Calculated properties

- rhombohedral AlCdSbSe in R3m, rhombohedral, on the lattice of CdAlSbS: DD-RSH-CAM computed direct gap Eg,dir 1.641 eV
- orthorhombic silicon disulfide (SiS2) in C222_1, orthorhombic: GW (G0W0 from PBEsol) computed direct gap Eg,dir 4.087 eV
- NaAgPtCl6 in P312: M06-SX computed direct gap Eg,dir 2.979 eV
- orthorhombic B3NP2 in Imm2, orthorhombic, +1.2% uniaxial strain along [001]: evGW@r²SCAN computed direct gap Eg,dir 2.217 eV
- tetragonal Cu2CaSiSe4 in I-42m, tetragonal: HSE computed direct gap Eg,dir 2.452 eV
- rhombohedral CS14 in R-3m, rhombohedral, at 4.5 GPa: rVV10 computed direct gap Eg,dir 2.128 eV
- monoclinic PbGe3Se2Te2 in Cm, monoclinic: GGA-PBEsol computed direct gap Eg,dir 0.405 eV
- tetragonal AlCuI4 in I-4, tetragonal: LDA+U computed direct gap Eg,dir 2.889 eV
- ScInAl2N4 in C2/m, +1.6% biaxial strain in the (100) plane, other dimensions held: evGW@r²SCAN computed direct gap Eg,dir 3.937 eV
- orthorhombic GaMg2PN4 in Pmn2_1, orthorhombic, -0.8% biaxial strain in the (001) plane: HSE computed direct gap Eg,dir 4.160 eV
- cubic TiRaO3 in Pm-3m, cubic, on the lattice of RaHfO3: HSE computed direct gap Eg,dir 2.814 eV
- trigonal Ga3AlP4 in P3m1, trigonal: r²SCAN computed direct gap Eg,dir 1.893 eV
- rhombohedral H4PbNCl3 in R3, rhombohedral: evGW0@r²SCAN computed direct gap Eg,dir 5.051 eV
- rhombohedral Cd4SSe3 in R3m, rhombohedral: HSE computed direct gap Eg,dir 1.535 eV
- TlInSeCl6 in I-4, on the lattice of TlInSeBr6: SCAN computed direct gap Eg,dir 3.049 eV
- orthorhombic B4P2AsSb in Pmm2, orthorhombic, at 15 GPa: HSE computed direct gap Eg,dir 1.372 eV